Computed values

When BaMg5Ga3 (space group Cmcm) is calculated with DFT (r2SCAN), the average volume per atom is 24.4 Å3/atom.
We ran DFT (r2SCAN) on CaAu$_{2}$(011) surface (space group #74) and found that its specific surface energy is 0.73 J m-2.
In experiments on ThSi2 (I41/amd), the band gap is 0 eV (ThSi2 type (tI12), a metal, no gap). We ran DFT (PBEsol) on α-thorium disilicide and found that its calculated E$_{gap}$ is 0.00 eV.
We ran DFT (r2SCAN) on the (0001) surface of ZrAl4C4 (space group P-3m1) (remark: on the second side of (0001), next to Al and C) and found that its r²SCAN barrier height E$_{b}$ for dissociative chemisorption of gaseous H$_{2}$ is 0.796 eV, its r2SCAN final-state (FS) energy of H$_{2}$ split into neighbouring adsorbates is 0.29 eV and its r²SCAN transition state energy for dissociative chemisorption of H$_{2}$ is 0.80 eV.
When TlCuSe2 (space group I-42d) is calculated with r2SCAN+rVV10, the Wulff shape elongation is 1.01, the flatness of the equilibrium crystal habit is 1, the average surface energy of the equilibrium crystal shape is 0.51 J m-2, the ΔE$_{f}$ (5 nm particle) is -0.182 eV per atom, the sphericity (Wulff construction) is 0.98 and the {001} Wulff area fraction is 1 %.
When RbGdHgSe$_{3}$ (space group #63) is calculated with DFT (r2SCAN), the average volume per atom is 30.6 Å3/atom.
We ran DFT (r2SCAN) on Pd$_{8}$Al$_{2}$Sb (space group #12) and found that its bulk modulus B is 144 GPa.
We ran DFT (r2SCAN) on NaY(PO$_{4}$)F (space group #12) and found that its heat of formation is -3.21 eV per atom.